DFT results

* Rh6NiPt [Cmmm, #65]: HSE06 (remark: doubtful) average volume per atom 14 Å³ per atom